orthorhombic LaHf2CuP4 (space group Cmcm, No. 63) / r2SCAN / calculated band gap with SOC: 0.00 eV
cubic MgAuBi (space group F-43m, No. 216) / r2SCAN+rVV10 / imaginary part of the interband dielectric function at 0.5 eV: 17 / imaginary part of the interband dielectric function at 0.75 eV: 16 / imaginary part of the interband dielectric function at 1 eV: 15 / imaginary part of the interband dielectric function at 1.25 eV: 15 / imaginary part of the interband dielectric function at 1.5 eV: 15 / imaginary part of the interband dielectric function at 2 eV: 15
orthorhombic Ru4Ga3Ge (space group Pmmm, No. 47) / r2SCAN / average QTAIM charge of Ru: -0.53 e / average QTAIM charge of Ga: 0.58 e / average QTAIM charge of Ge: 0.39 e
orthorhombic MgNiGa2 (space group Cmcm, No. 63) / r2SCAN / average QTAIM charge of Mg: 1.60 e / average QTAIM charge of Ni: -1.09 e / average QTAIM charge of Ga: -0.26 e
orthorhombic CrFe2Ir3 (space group Cmmm, No. 65) / r2SCAN / DOS at EF: 0.56 per eV per atom
Ba4Ga3Ge (space group Pmm2) / r2SCAN / volume: 35.2 Å3/atom
cubic Fr2TlCuF6 (space group Fm-3m, No. 225) / r2SCAN / electron effective mass mn* (density of states): 19 m_0 / effective DOS Nc (T = 300 K): 2.1e+21 per cm³ / E(next same-spin CB) − E(lowest CB): 0.00 eV / valence-band hole effective mass: 0.64 m_0 / effective hole mass for density of states calculations: 1.4 m_0 / effective density of states in the valence band at 300 K: 4e+19 per cm³
tetragonal Mg7In (space group I4/mmm, No. 139) / r2SCAN / average QTAIM charge of Mg: 0.48 e / average QTAIM charge of In: -3.38 e
orthorhombic Y2O2(CO3) (space group Ama2, No. 40) / r2SCAN shifted to the HSE06 gap / static index of refraction (electronic only): 1.83 / optical dielectric constant: 3.34 / n at 589 nm: 1.85 / long-wavelength Δn: 0.067 / optical birefringence at 589 nm: 0.069 / Abbe number (νd): 53
orthorhombic Pt6Cu5Ge (space group Cmmm, No. 65) / r2SCAN / average interband contribution to Im(ε) in the 800–2500 nm range: 29
orthorhombic AgSn2TeSe2 (space group Cmc2_1, No. 36) / r2SCAN+rVV10 / principal component of the electric field gradient at the selenium site: -14.8 ×10²¹ V/m² / Se-site field-gradient asymmetry parameter: 0.45
monoclinic Sc4FePd (space group C2/c, No. 15) / r2SCAN / ΔEf: -0.28 eV per atom
MgV6O15 (space group Cm) / r2SCAN+U / principal component of the electric field gradient at the magnesium site: -2.38 ×10²¹ V/m² / Mg-site field-gradient asymmetry parameter: 0.30 / Mg quadrupolar coupling magnitude: 11.5 MHz / highest NQR transition frequency for Mg: 3.38 MHz
hexagonal Na6MgO4 (space group P6_3mc, No. 186) / r2SCAN / electron effective mass mn* (density of states): 0.41 m_0 / effective DOS Nc (T = 300 K): 6.5e+18 per cm³ / energy distance from the lowest conduction band to the next: 2.79 eV / valence-band hole effective mass: 14 m_0 / effective hole mass for density of states calculations: 19 m_0 / effective density of states in the valence band at 300 K: 2.1e+21 per cm³
CaAu4Al2 (space group I4/mmm) / r2SCAN / imaginary part of the interband dielectric function at 3 eV: 10 / imaginary part of the interband dielectric function at 5 eV: 5.2
monoclinic C14H12CuN6NiO2 (space group C2/c, No. 15) / r2SCAN+rVV10 shifted to the HSE06 gap / static index of refraction (electronic only): 1.75 / optical dielectric constant: 3.06 / n at 589 nm: 1.78 / long-wavelength Δn: 0.343 / optical birefringence at 589 nm: 0.365 / Abbe number (νd): 32